Simulation summary

Br8In2KNa (space group I-4m2, No. 119) was studied in r²SCAN+rVV10, where its m_h* (ab plane) equals 6.7 m0 and its hole effective mass along the c axis equals 2.1 m0.

K3O8Ta2Y (space group P-3m1, No. 164) was studied in DFT-r2SCAN, where its m_h* (ab plane) equals 4.4 m0 and its hole effective mass along the c axis equals 4.5 m0.